r²SCAN on r²SCAN+rVV10 geometries predicts that a Cl atom (in Cl4Si2; bonded to Si; one of 4 alike) of the adsorbed product of the step O-H* + O-Si(SiCl3)Cl2* → (O)2Si(SiCl3)Cl* + HCl (earlier: Si2Cl6 binds at O-H and loses Cl as HCl; SiCl3 = trichlorosilyl) on Si(100)-(2×1), with one OH and one H on each dimer, and every OH on the same side of the row (coverage 0.85 per nm²) (remark: the surface is metastable, as it has a lower form; the product may have lower forms) has a Q_Bader of Cl (ground state) of -0.73 e, a final-state Bader charge of Cl, including the core-hole charge of 0.03 e, a ΔN_Bader of the adsorbate (core-hole state minus ground state, overestimates charge transfer) of 0.11 and a highest minus lowest initial-state Cl 2p3/2 core-level shift (CLS) among like atoms of 0.21 eV.